NaCrTiO4 (space group #11) was studied in r²SCAN+rVV10, where its net magnetization equals 0.00 Bohr magnetons per atom.
AlZr4RuI4 (space group P-3m1) was studied in rev-vdW-DF2, where its net magnetization equals 0.00 Bohr magnetons per atom.
Within r2SCAN, LiMn7IrGe3 (space group Imm2) is found to have a net magnetization of 0.23 Bohr magnetons per atom.
Within HSE06, NaAl(SO4)2 (space group #12) is found to have a net magnetization of 0.00 Bohr magnetons per atom.
Within HSE06+D3, In2SnTe (space group #122) is found to have a net magnetization of 0.00 Bohr magnetons per atom.
Within r²SCAN+U+rVV10, V3TeI7 (space group #8) is found to have a net magnetization of 0.55 Bohr magnetons per atom.
Within r2SCAN, ZrNiAs (space group #189) is found to have a net magnetization of 0.00 Bohr magnetons per atom.
Eu2OI2 (space group P-3m1) was studied in r²SCAN+rVV10, where its net magnetization equals 2.80 Bohr magnetons per atom.
Within r²SCAN+rVV10, BaSn2As2 (space group #166) is found to have a net magnetization of 0.00 Bohr magnetons per atom.
LaCo4 (space group #139) was studied in r2SCAN, where its net magnetization equals 1.33 Bohr magnetons per atom.
Within r2SCAN, CoIr (space group #123) is found to have a net magnetization of 0.00 Bohr magnetons per atom.
orthorhombic KNbO3 was studied in r2SCAN, where its net magnetization equals 0.00 Bohr magnetons per atom.
EuHg2 (space group #191) was studied in r2SCAN, where its net magnetization equals 0.00 Bohr magnetons per atom.
RbClO3 (space group #160) was studied in r²SCAN0, where its net magnetization equals 0.00 Bohr magnetons per atom.
CrN (space group #44) was studied in r2SCAN, where its net magnetization equals 0.16 Bohr magnetons per atom.
Rb2KInF6 (space group C2/c) was studied in r2SCAN, where its net magnetization equals 0.00 Bohr magnetons per atom.